DFT results

TaTiSr$_2$O$_6$ (Fm-3m), neutral vacancy on the Sr sublattice, 30-atom cell, μ$_i$ = μ$_i$(pure element); PBEsol; E$_{form}$ 3.04 eV
Pt2Cu5Ge (Pbam), (100) surface, 13.1 Å film; HSE06; electron work function 4.57 eV
baddeleyite (zirconium(IV) oxide), Zr-site Mg, 1 out of 8; DD-RSH-CAM (remark: doubtful); calculated max. energy gap near E$_F$ 3.679 eV; vs experimental value: undoped ZrO2 (monoclinic, P21/c): band gap 5.83 eV (direct)
MnRb$_2$I$_6$ (Fm-3m), (111) slab, d$_{slab}$ = 6.4 Å; r2SCAN+rVV10; CBM depth below vacuum 5.56 eV